Calculated properties

| formula | space group | system | functional | computed E_gap [eV] |
|---|---|---|---|---|
| In2PSb | P-3m1 | (10-10) facet, 3.4 Å thick film | HSE | 0.0 |
| Au2AgZn4 | R-3m | (10-11) surface, 7.4 Å film | HSEsol | 0.0 |
| Ca2PN3 | Cmce | (001) surface, 5.6 Å film | AM05 | 2.5 |
| RhPt2 | - | (001) surface slab, thickness of about 12 Å, with substitution of the outermost Pt by Ir | r²SCAN | 0.0 |
| Ag5Cu3 | I4mm | (100) facet, 5.9 Å thick film | WC | 0.0 |
| Sc5GeS4 | - | (110) surface slab, slab thickness ca. 12 Å, Miller indices {210} in the underlying cubic lattice, In substitution at the outermost Sc positions | optB88-vdW | 0.0 |
| Pd6SnAs | C2/m | - | GGA-PBEsol | 0.0 |
| Ga2Al3PSb4 | C2 | - | HSE | 1.1 |